Simulation summary

1. CdO (Fm-3m), neutral O vacancy, 32-atom cell: DFT (PBEsol) (remark: doubtful: the average over energy may be far from the value at the Fermi level itself, and can even change the other way) density of states N(E) averaged over approximately E_F ± 0.4 eV 0.041 states/eV per atom
2. BiSnSbTe4 (R3m, no. 160), neutral antisite bismuth on the antimony sublattice, 28-site supercell, all Δμ = 0 relative to the elemental phases: rev-vdW-DF2 ΔE_f -0.26 eV
3. ordered Mg0.25Cd0.75, (0001)-oriented film, roughly 10 Å in thickness, outermost Mg sites occupied by Na: DFT (PBE) (remark: doubtful) density of states N(E) averaged over approximately E_F ± 0.2 eV 0.374 states/eV per atom
4. zinc-blende CdS (F-43m): DFT (PBE) unit-cell parameter a 5.936 Å, calculated density 4.588 g/cm³, average nearest-neighbour interatomic distance 2.570 Å, smallest interatomic separation 2.570 Å; vs expt.: a = 5.82 Å (zincblende, 300 K), density = 4.82 g/cm³ (cubic)
5. PtHfS4 (P2/m, no. 10), nanosheet, 3-layer slab: optB86b-vdW (remark: doubtful: the cells may differ in a second way, such as a distortion that only some of them made, so their differences needn't come from the stated change) ionization energy 6.16 eV
6. GeSb2Se2Te2 (R3m, no. 160), nanosheet, 1 ML: DFT-LDA (remark: doubtful) conduction band minimum below the vacuum level 5.12 eV
7. TlSe-type InTlS2(100) slab, 11.6 Å slab: r2SCAN+rVV10 surface energy σ 0.35 J/m²
8. rock-salt HfN, neutral vacancy on the hafnium sublattice, 32 atoms/cell: r2SCAN meta-GGA density of states N(E) averaged over approximately E_F ± 0.4 eV 0.271 states/eV per atom
9. TaTiGe2Si2(100) slab (C2, no. 5), 6.4 Å slab: r2SCAN meta-GGA WF 4.33 eV
10. Mg3Au2AgY3 (Amm2, no. 38): r2SCAN meta-GGA density of states N(E) averaged over approximately E_F ± 0.4 eV 0.779 states/eV per atom
11. ordered In0.5Ga0.5Sb0.5P0.5 (R3m, no. 160): PBE+D3 average volume per atom 27.5 Å3/atom
12. MgAgAs-type PbAuY, neutral antisite yttrium on the lead sublattice, 24 atoms/cell: LAK (remark: doubtful) density of states N(E) averaged over approximately E_F ± 0.4 eV 0.239 states/eV per atom
13. PtSnTe4(100) slab (C2/m, no. 12), 5.5 Å slab: DFT (PBEsol) conduction band minimum below the vacuum level 4.90 eV
14. AgCuCl2 (P-4m2, no. 115): r2SCAN+D3(BJ) (remark: doubtful: it includes the strain energy of another functional's geometry) alloy formation enthalpy from the F-43m parent compounds CuCl and AgCl 2.331 meV per atom
15. ordered W0.5Mo0.5Si2(010) slab (Cmmm, no. 65), 11.7 Å slab: DFT (PBEsol) surface energy σ 2.73 J/m²
16. WNbSe4 (Cm, no. 8), nanosheet, 2-layer slab: rev-vdW-DF2 WF 5.53 eV
17. chalcopyrite CdGeAs2: r2SCAN meta-GGA ΔH_f -0.16 eV per atom; vs expt.: formation enthalpy = -64.8 kJ/mol, or -0.168 eV/atom
18. monoclinic NaOH(010) slab, 5.1 Å slab: HSE06@PBE ionization energy 5.65 eV
19. ordered BeZnSe1.5Te0.5 (Pmm2, no. 25): DFT (PBE) bulk elastic modulus 61 GPa
20. alpha-GeTe(11-20) slab, 4.2 Å slab: DFT (PBE) conduction band minimum below the vacuum level 3.95 eV; vs expt.: GeTe (R3m): electron affinity = 4.2 eV (2e+20 carriers per cm³, from Al-Al2O3-GeTe junction, tunnelling)
21. dhcp Al, neutral aluminum vacancy (site 2 of 2), 48-site supercell, all Δμ = 0 relative to the elemental phases: r2SCAN meta-GGA (remark: doubtful) ΔE_f 1.03 eV
22. CsAsF6 (R-3): r2SCAN meta-GGA average volume per atom 16.7 Å3/atom
23. YSc2AlN4 (Cm), (010) surface, 4.7 Å film: revPBE WF 3.07 eV
24. ordered W0.5Mo0.5Ge0.75Si1.25 (Amm2, no. 38), tin substituting for tungsten (next to 3 Ge and 7 Si), dopant: Sn, 16.7%: TPSS density of states N(E) averaged over approximately E_F ± 0.4 eV 0.284 states/eV per atom
25. tetragonal γ-AlLiO2(001) slab, 11.0 Å slab: HSE06 hybrid DFT conduction band minimum below the vacuum level 2.01 eV
26. AlSe (C2/m), sheet, 1 layer: DFT-LDA conduction band minimum below the vacuum level 3.82 eV
27. GeSi3C3Sn (Pm): r2SCAN meta-GGA average volume per atom 14.3 Å3/atom
28. ScSbSeTe2 (R3m): DFT-LDA computed widest band gap in the vicinity of the Fermi level 0.544 eV, computed gap between the highest occupied and lowest unoccupied levels 0.544 eV
29. CuPt-ordered In2AsSb (R3m), Sn substituting for Sb, 1 in 7: r2SCAN meta-GGA (remark: doubtful: it includes the strain energy of another functional's geometry) ΔE_sub 1.00 eV
30. ordered Ba0.5Sr0.5Zr0.5Ti0.5O3 (Pmmm, no. 47): MACE-MPA-0 (machine-learned potential) average volume per atom 13.9 Å3/atom
31. CuAl2(001) slab (C2/m, no. 12), 4.5 Å slab: r2SCAN+rVV10 (remark: doubtful: it includes the strain energy of another functional's geometry) surface energy σ 1.05 J/m²
32. GeSi5N8 (Pm): PET-OMAD-S (machine-learned potential) ΔH_f -1.07 eV per atom